La2DyCuS5 (space group No. 36)
functional: DFT-PBE
remark: 4f moments left out
magnetization M: 0.0 μB/atom

Cr5O8 (space group No. 2)
functional: DFT-r2SCAN
mass density: 5.10 g/cm³

Ba2ZnSb2 (space group No. 72)
functional: DFT-r2SCAN
mass density: 5.36 g/cm³
E_coh per atom: 3.21 eV/atom

Rb2NaMoF6 (space group No. 225), gap: HSE06, wavelength: 589, thickness: 500
functional: r2SCAN with independent particles and HSE06's gap, at 589 nm
index of refraction at λ = 589 nm (if hν is below the direct bandgap): 1.50
Δn at 589 nm (for hν < direct Eg): 0.000

Ho3WN4 (space group No. 221)
functional: DFT-r2SCAN
remark: 4f moments left out
magnetization M: 0.0 μB/atom

PbMn19O20 (space group No. 1)
functional: r2SCAN+U
magnetization M: 0.1 μB/atom

TlAgCdSe2 (space group No. 26)
functional: r2SCAN+rVV10
magnetization M: 0.0 μB/atom

NiCoO2(OH)2 (space group No. 1)
functional: r2SCAN+U+rVV10
highest magnetic moment on any atom: 1.00 μB
Js: 0.19 T
energy gain of the FM state over the most stable alternative spin configuration: 9 meV per magnetic atom

K2UCl6 (space group No. 139)
functional: r2SCAN+rVV10
atomic volume: 32 Å3/atom

NiRhP (space group No. 62)
functional: DFT-r2SCAN
E_f: -0.7 eV/atom

KNi4Sb2 (space group No. 166), compare: mixture
functional: DFT (LDA)
DFT-LDA atomic volume: 17.94 Å3/atom
E_f (LDA): -0.261 eV/atom

Ti2Cu3Al (space group No. 194)
functional: DFT-r2SCAN
mass density: 6.24 g/cm³
energy relative to competing phases: -3 meV/atom
E_coh per atom: 4.38 eV/atom
total density of states (TDOS) at EF: 0.56 per eV per atom

GdPd3 (space group No. 221)
functional: DFT-r2SCAN
mass density: 11.36 g/cm³
energy relative to competing phases: -156 meV/atom
E_coh per atom: 4.93 eV/atom
total density of states (TDOS) at EF: 0.26 per eV per atom

Na2Be(CO3)2 (space group P-1)
functional: r2SCAN+rVV10
atomic volume: 11 Å3/atom

CsAgCl2 (space group No. 127)
functional: DFT-PBEsol
magnetization M: 0.0 μB/atom

HgSc2Se4 (space group No. 2)
functional: DFT-HSE06
calculated minimum direct band gap: 1.94 eV

TlBiSe2 (space group No. 166)
functional: HSEsol
atomic volume: 29 Å3/atom

Ba3Gd2Th5As10 (space group No. 166)
functional: r2SCAN+rVV10
remark: the magnetic order is undecided
magnetization M: 0.7 μB/atom

K3BS3 (space group No. 11)
functional: DFT-PBE
E_f: -1.0 eV/atom

Tl2HgF6 (space group No. 123)
functional: the learned potential PET-MAD, at its own relaxed structure and not DFT's
volume per atom (ML potential): 19.43 Å3/atom
ML-potential formation energy E_form: -1.814 eV/atom
machine-learning force field (MLFF) energy above rival phases: 15 meV/atom

ScZr3Hg4 (space group No. 166)
functional: DFT-r2SCAN
mass density: 10.86 g/cm³
E_coh per atom: 3.13 eV/atom

ScSI (space group No. 156)
functional: DFT-PBE
calculated smallest direct bandgap minus fundamental bandgap of an isolated layer: 0.10 eV
depth of the highest occupied state below the vacuum level in an isolated layer: 6.16 eV
vacuum potential step across an isolated monolayer: 0.87 eV
calculated Eg(monolayer) − Eg(bulk): 0.09 eV
areal magnetization of an isolated monolayer: 0 μB per nm²

PbBiFeS4 (space group No. 2)
functional: DFT-r2SCAN
atomic volume: 26 Å3/atom

BaCaTiGeO6 (space group R3m)
functional: DFT-r2SCAN
atomic volume: 12 Å3/atom